A Zn atom (bonded to 4 O; 3.65 Å from the defect) at an O vacancy with one H 4.0 Å away (charge -1; as H on metal; the missing O was bonded to 1 Ga and 2 Zn; the metals nearest to the vacant site are Zn at 1.4 Å, Zn at 1.7 Å, Ga at 2.1 Å, Ga at 3.1 Å and Zn at 3.2 Å) in amorphous Ga-Zn oxide (Ga:Zn = 1:2) was studied in LAK on r2SCAN geometries (remark: such values missed their lab check; a learned potential made the glass; metals trap two of the electrons, and in HSE06 such forms are almost never as stable as charge +1), where its quadrupole coupling C_Q of ⁶⁷Zn equals 19.5 MHz.
Within r²SCAN, a Zn atom (bonded to 4 O at 1.88 to 2.12 Å) in amorphous Ga-Zn oxide (Ga:Zn = 1:1) (defect-free, quenched sample 6) (remark: such values missed their lab check; a learned potential made the glass) is found to have a quadrupole coupling C_Q of ⁶⁷Zn of 26.2 MHz and a field-gradient asymmetry η of 0.83.